Calculated properties

crystal & case & method & remark & result \\
\hline
Si₀.₅Ge₀.₅(100) with OH at each dimer's Si site and H at its Ge site, arranged on alternate sides of the dimer row & band of the Mo-Cl stretch of Cl bonded to Mo (mixed with the skeletal bend at Mo bonded to Cl and three O; one mode per cell) at the reacting site after the step O-H* + MoO2Cl2 → O-MoO2Cl* + HCl, A_cell = 1.2 nm² & DFT (PBEsol) & not checked against measurements; one random arrangement of the alloy; the product may have lower forms; rough, from few k-points & infrared intensity per cell, sum of the two in-plane polarizations 0.2 km/mol \\
hydroxylated (101) face of α-cristobalite SiO₂ with 4.9 OH nm⁻² present as single silanols & band of the antisymmetric deformation of CH3 bonded to Si (6 modes per cell) at the reacting site before the step O-SiMe3* + AlMe2(OiPr) → O-AlMe(OiPr)* + SiMe4 (earlier: SiMe3(NMe2) binds at O-H and loses NMe2 as HNMe2), A_cell = 1.6 nm² & DFT (PBEsol) & not checked against measurements; rough, from few k-points & infrared intensity per cell, sum of the two in-plane polarizations 6.5 km/mol \\
amorphous Si3N4 with 4.3 F and 4.3 NH per nm² & band of the N-H stretch of NH bonded to two Si (2 modes per cell), A_cell = 1.2 nm² & DFT (PBEsol) & not checked against measurements; one small patch, and a learned potential made the glass; rough, from few k-points & infrared intensity per cell, sum of the two in-plane polarizations 18 km/mol \\
otherwise H-covered Si(110) & band of the Si-H stretch of SiH bonded to Ge and two Si (one mode per cell) beside the reacting site before the step AsH3(g) → AsH2* + H* (at two bonded surface atoms (bare Ge and bare Ge)), 1.3 nm² cell & r2SCAN+rVV10 & not checked against measurements & IR band intensity per simulation cell (electric field along the surface normal) 5.1 km/mol \\
amorphous InGaZnO4 with 6.9 OH per nm² & band of the rock of CH3 bonded to C (mixed with the twist of CH2 bonded to C and Zn; the lower in wavenumber of 2 such; 2 modes per cell) at the reacting site after the step O-H* + ZnEt2 → O-ZnEt* + C2H6, 1.2 nm² cell & DFT (PBEsol) & not checked against measurements; one small patch, and a learned potential made the glass; the product may have lower forms; rough, from few k-points & infrared intensity per cell, sum of the two in-plane polarizations 8.2 km/mol \\
clean (110) surface of molybdenum & band of the symmetric Mo-F stretch of F bonded to three Mo (one mode per cell) at the reacting site before the step F* + SiMe3* → SiMe3F (earlier: SiMe3F dissociates at its bond to F), A_cell = 1.1 nm² & DFT (PBEsol) & not checked against measurements & IR band intensity per simulation cell (electric field along the surface normal) 1.6 km/mol \\
clean (111) surface of iridium & band of the Mo-Cl stretch of Cl bonded to Ir and Mo (one mode per cell) at the reacting site after the step MoO2Cl2 → MoOCl2* + O*, A_cell = 1.0 nm² & DFT (PBEsol) & not checked against measurements; the product may have lower forms & IR band intensity per simulation cell (electric field along the surface normal) 4.2 km/mol \\
OH/H-terminated AlN(101̄0) (one OH on each surface Al, one H on each surface N) & band of the O-H stretch of weakly hydrogen-bonded OH bonded to Al (4 modes per cell) at the reacting site before the step O-H* + HfCl4 → O-HfCl3* + HCl, A_cell = 0.9 nm² & DFT (PBEsol) & not checked against measurements; rough, from few k-points & infrared intensity per cell, sum of the two in-plane polarizations 690 km/mol \\
Ru(0001), with a quarter layer of O in hcp hollows (2×2) & band of the Mo-O stretch of O bonded to Mo and two Ru (one mode per cell) at the reacting site after the step MoO2Cl2 → MoO2Cl* + Cl*, 1.0 nm² cell & DFT (PBEsol) & not checked against measurements; the product may have lower forms & IR band intensity per simulation cell (electric field along the surface normal) 2.1 km/mol \\
hydroxylated m-HfO₂(1̄11) surface (OH coverage: 2.3 nm⁻² terminal, 2.3 nm⁻² bridging) & band of the O-H stretch of OH bonded to Hf (one mode per cell) at the reacting site before the step O-H* + TaCl5 → O-TaCl4* + HCl, A_cell = 1.3 nm² & DFT (PBEsol) & not checked against measurements; rough, from few k-points & infrared intensity per cell, sum of the two in-plane polarizations 10 km/mol \\
clean (110) surface of tungsten & band of the antisymmetric deformation of CH3 bonded to C (2 modes per cell) at the reacting site after the step EtSH → SEt* + H* (EtSH dissociates at a bond to H), A_cell = 1.1 nm² & rev-vdW-DF2 & not checked against measurements; the product may have lower forms & IR band intensity per simulation cell (electric field along the surface normal) 3.4 km/mol \\
hydroxylated h-La₂O₃(0001) (10.0 OH nm⁻²) & band of the bend of OH bonded to two La (mixed with the bend of OH bonded to three La; the 3rd highest in wavenumber of 3 such; one mode per cell) at the reacting site before the step O-H* + MoO2Cl2 → O-MoO2Cl* + HCl, A_cell = 1.2 nm² & DFT (PBEsol) & not checked against measurements; one of several forms of this termination; rough, from few k-points & infrared intensity per cell, sum of the two in-plane polarizations 48 km/mol \\
OH-terminated monoclinic ZrO₂(1̄11) (4.5 bridging OH nm⁻²) & band of the symmetric Hf-O stretch of O bonded to Hf and Zr (mixed with the Zr-O stretch of O bonded to Hf and Zr; antisymmetric Zr-O stretch of O bonded to Hf and three Zr; one mode per cell) at the reacting site after the step O-H* + O-HfCl3* → (O)2HfCl2* + HCl (earlier: HfCl4 binds at O-H and loses Cl as HCl), A_cell = 1.3 nm² & DFT (PBEsol) & not checked against measurements; the product may have lower forms & IR band intensity per simulation cell (electric field along the surface normal) 1.7 km/mol \\
bare GaN(101̄0) surface & band of the symmetric C-H stretch of CH3 bonded to Si (the lower in wavenumber of 2 such; one mode per cell) at the reacting site after the step SiMe3(NMe2) → SiMe3* + NMe2*, A_cell = 1.0 nm² & rev-vdW-DF2 & not checked against measurements; the product may have lower forms & IR band intensity per simulation cell (electric field along the surface normal) 8.9 km/mol \\
hydroxyl-terminated α-Al₂O₃(0001) (15.3 μ-OH/nm²) & band of the O-H stretch of hydrogen-bonded OH bonded to two Al (one mode per cell) at the reacting site before the step Ru(dmbd)(CO)3 → Ru(dmbd)(CO)2* + CO (dmbd = 2,3-dimethylbutadiene), A_cell = 1.4 nm² & DFT (PBEsol) & not checked against measurements; rough, from few k-points & infrared intensity per cell, sum of the two in-plane polarizations 700 km/mol \\